First-principles data

I-substituted InGaZnO₄ (R3m, 2.78% of the O sublattice, 1.4×10²¹ cm⁻³), Ga and Zn on distinct layers, neutral supercell dopants, site coordinated by 1 Ga + 3 Zn, host r2SCAN lattice constants, SOC neglected
functional: r2SCAN meta-GGA
remark: not checked against measurements
shift of the conduction band edge on doping (aligned at the host's cores): -0.004 eV
spectral weight kept by the conduction band edge: 94 %
share of the conduction band edge on I: 1.2 %

3C-SiC (space group F-43m) doped with 1.5×10²¹ cm⁻³ Mn occupying 3.12% of the C sites, periodic charge-neutral dopants, lattice of the undoped crystal from r2SCAN, site point group m, no spin-orbit coupling
functional: LAK on r2SCAN geometries
remark: not checked against measurements; another form is close in energy, and other methods may prefer it
shift of the conduction band edge on doping (aligned at the host's cores): 0.196 eV
spectral weight kept by the conduction band edge: 71 %
share of the conduction band edge on Mn: 21 %
spin splitting of the conduction band edge (minority minus majority): -0.017 eV

As_S-doped HfS₂ (P-3m1) at 5.56% site fraction, 1.7×10²¹ As/cm³, bulk layered material, ordered neutral dopants, lattice constants fixed at pristine r2SCAN+rVV10 values, SOC neglected
functional: TASK on r2SCAN+rVV10 geometries
remark: not checked against measurements; its carriers are neither clearly free nor bound
shift of the conduction band edge on doping (aligned at the host's cores): 0.041 eV
spectral weight kept by the conduction band edge: 99 %
share of the conduction band edge on As: 1.1 %
spin splitting of the conduction band edge (minority minus majority): 0.019 eV

ZnSe:As (F-43m, N_As = 3.4×10²⁰ cm⁻³, 1.56% of Se sites), neutral dopants in a periodic supercell, undoped r2SCAN lattice parameters, without SOC
functional: TASK on r2SCAN geometries
remark: not checked against measurements; its carriers are neither clearly free nor bound
shift of the conduction band edge on doping (aligned at the host's cores): 0.030 eV
spectral weight kept by the conduction band edge: 99 %
share of the conduction band edge on As: 0.6 %
spin splitting of the conduction band edge (minority minus majority): 0.001 eV

ZnSe:Cu (F-43m, N_Cu = 6.9×10²⁰ cm⁻³, 3.12% of Zn sites), neutral dopants in a periodic supercell, undoped r2SCAN lattice parameters, without SOC
functional: TASK on r2SCAN geometries
remark: not checked against measurements; its carriers are neither clearly free nor bound
shift of the conduction band edge on doping (aligned at the host's cores): 0.034 eV
spectral weight kept by the conduction band edge: 100 %
share of the conduction band edge on Cu: 0.8 %
spin splitting of the conduction band edge (minority minus majority): 0.005 eV